Task: estimate the LDA result for MoSiAs in Pnma.
Answer: volume per atom 14.7 Å^3/atom

Q: What does r2SCAN give for Ti2Mn3Ge in P63/mmc?
A: The volume per atom is 14.2 Å^3/atom.

Task: estimate the r2SCAN result for LiSn4Se8 in R-3m.
Answer: volume per atom 25.9 Å^3/atom

Q: What does r2SCAN give for Ta3CdP2S2 in P-6m2?
A: The volume per atom is 18.3 Å^3/atom.